Simulation summary

Formula & Symmetry & Method & Calculated Eg^dir [eV] & Calculated electronic band gap Eg with SOC included [eV] \\
\hline
CmZn3As3 & R-3 & HSE & 1.07 & 0.87 \\
Tl3Bi2TiTe6 & C2/m & r²SCAN+rVV10 & 0.18 & 0.00 \\